DFT (r2SCAN) run on monoclinic hafnium oxide, Al_Hf-Nb_Hf associate, in its lowest form at each charge (remark: not checked against measurements) finished: lowest eigenvalue of the elastic dipole tensor in charge state 0 (positive for lattice expansion) = -18.7 eV, middle principal value of the elastic dipole tensor Pij at q = 0 (positive = expands the crystal) = -10.3 eV, largest principal value of the elastic dipole tensor in charge state 0 (positive for lattice expansion) = -4.8 eV
hybrid DFT (HSE06) run on α-alumina (space group R-3c), F_O-Zr_Al associate, in its lowest form at each charge (remark: the supercell may bias an open shell's anisotropy; not checked against measurements) finished: lowest eigenvalue of the elastic dipole tensor in charge state +1, with the Fermi level at the VBM (positive for lattice expansion) = 16.4 eV, middle of the three eigenvalues of the elastic dipole P, charge state q = +1, Fermi level pinned at the VBM, P > 0 for expansion = 18.6 eV, P_max(q = +1, EF = E_VBM), largest eigenvalue of the elastic dipole tensor (positive = expansion) = 29.1 eV
DD-r2SCAN run on rutile SnO2 (space group P42/mnm), Ta on Sn's site next to a vacancy of Sn, in its lowest form at each charge (remark: the supercell may bias an open shell's anisotropy; not checked against measurements) finished: lowest eigenvalue of the elastic dipole tensor in charge state -2, with the Fermi level at the VBM (positive for lattice expansion) = 1.9 eV, middle of the three eigenvalues of the elastic dipole P, charge state q = -2, Fermi level pinned at the VBM, P > 0 for expansion = 6.5 eV, P_max(q = -2, EF = E_VBM), largest eigenvalue of the elastic dipole tensor (positive = expansion) = 14.9 eV
hybrid DFT (HSE06) run on aluminum nitride, Ti_Al-Zn_Al associate, in its lowest form at each charge (remark: not checked against measurements) finished: lowest eigenvalue of the elastic dipole tensor in charge state -1, with the Fermi level at the VBM (positive for lattice expansion) = 1.9 eV, middle of the three eigenvalues of the elastic dipole P, charge state q = -1, Fermi level pinned at the VBM, P > 0 for expansion = 17.0 eV, P_max(q = -1, EF = E_VBM), largest eigenvalue of the elastic dipole tensor (positive = expansion) = 17.8 eV